{"formula": "GeMo2O5", "sg": "C2/c", "xc": "r2SCAN+U", "bulk modulus K [GPa]": 178}
{"formula": "Zr5Si4", "sg": "No. 92", "xc": "r2SCAN meta-GGA", "formation energy per atom [eV atom⁻¹]": -0.95, "measured": "formation enthalpy -195.3 kcal/mol, or -0.941 eV/atom (298 K)"}
{"formula": "Au2As3", "sg": "No. 12", "case": "(010) slab, slab: large", "xc": "the study of adsorption in BEEF-vdW (on RPBE's structures)", "BEEF-vdW ensemble spread in ΔE_ads(COOH) [eV]": 0.20, "BEEF-vdW ensemble spread in ΔE_ads(HCOO) [eV]": 0.25, "BEEF-vdW error estimate for the adsorption energy of COOH relative to that of HCOO [eV]": 0.09}
{"formula": "Nb3V7O20", "sg": "No. 8", "xc": "r2SCAN meta-GGA", "shear elastic modulus [GPa]": 106, "elastic modulus [GPa]": 273}
{"formula": "Cu2Ti3Ta2O13", "sg": "C2/c", "xc": "r2SCAN+U", "net magnetization [μ_B/atom]": 0.00}
{"formula": "Al2SbAs", "sg": "No. 26", "xc": "HSE06 hybrid DFT", "computed Eg^dir [eV]": 1.54, "computed Eg^SOC [eV]": 1.41}
{"formula": "Ba3FeSi2O8", "sg": "No. 12", "xc": "HSE06 hybrid DFT", "computed Eg^dir [eV]": 4.24}
{"formula": "Ni2B", "sg": "Fddd", "case": "slab: large", "xc": "r2SCAN meta-GGA", "H adsorption energy (r2SCAN) [eV]": -0.66, "S adsorption energy (r2SCAN) [eV]": -2.15, "r2SCAN-calculated ΔΔE_ads(H − S) [eV]": 1.49}
{"formula": "Mg2BeTe3", "sg": "No. 36", "case": "lithium replacing magnesium (Li(Mg))", "xc": "the study of a defect (r2SCAN+rVV10, against HSE06's band edges, with one trapped carrier's self-interaction removed)", "formation energy of the dopant with the Fermi level at midgap [eV]": -0.27}
{"formula": "KZr18C9Br18", "sg": "P-3m1", "xc": "r2SCAN meta-GGA", "atomic volume [Å³ per atom]": 23.9}
{"formula": "Ti2Cu2GeSi", "sg": "No. 129", "case": "(112) slab", "xc": "r2SCAN meta-GGA", "γ_surf [J/m2]": 1.62}
{"formula": "Mn3B", "sg": "No. 63", "case": "(041) slab", "xc": "r2SCAN meta-GGA", "γ_surf [J/m2]": 2.13}
{"formula": "hexagonal cadmium telluride", "xc": "r2SCAN+rVV10", "net magnetization [μ_B/atom]": 0.00}
{"formula": "SrSnAs2", "sg": "No. 166", "xc": "r2SCAN+rVV10", "formation energy per atom [eV atom⁻¹]": -0.60}
{"formula": "OsPd11Au4Sn16", "sg": "No. 12", "xc": "r2SCAN meta-GGA", "shear elastic modulus [GPa]": 34, "elastic modulus [GPa]": 93}
{"formula": "CaMgBe4N4", "sg": "No. 164", "xc": "r2SCAN meta-GGA", "net magnetization [μ_B/atom]": 0.00}
{"formula": "Y7Cu15ZnTaO32", "sg": "P1", "xc": "r2SCAN+U", "atomic volume [Å³ per atom]": 10.8}
{"formula": "Ca4MgTe2S3", "sg": "No. 166", "xc": "r2SCAN+rVV10", "shear elastic modulus [GPa]": 38, "elastic modulus [GPa]": 92}
{"formula": "W3Te3Se2S", "sg": "Pnnm", "xc": "r2SCAN+rVV10", "computed energy gap [eV]": 0.95}
{"formula": "Ca2AlNbO6", "sg": "No. 148", "xc": "r2SCAN meta-GGA", "net magnetization [μ_B/atom]": 0.00}
{"formula": "AgWS2I", "sg": "No. 13", "case": "interstitial silver (Ag(i))", "xc": "r2SCAN+rVV10, against HSE06's band edges", "depth of the donor charge transition level from the CBM [eV]": 0.51, "acceptor level above the VBM [eV]": 1.21, "depth of the deepest CTL from the closest band edge [eV]": 0.51}
{"formula": "Mo2ReAl", "sg": "Fm-3m", "case": "(110) surface", "xc": "r2SCAN meta-GGA", "work function Φ [eV]": 4.69}
{"formula": "Mn6Ge", "sg": "No. 11", "xc": "r2SCAN meta-GGA", "mass per unit volume [g/cm3]": 6.55, "formation energy with respect to competing phases [meV/atom]": 38, "cohesion energy [eV atom⁻¹]": 3.38, "Fermi-level density of states [per eV per atom]": 0.72}
{"formula": "Pd2Cu9Au2Zn3Sb2", "sg": "No. 99", "xc": "r2SCAN meta-GGA", "atomic volume [Å³ per atom]": 14.4}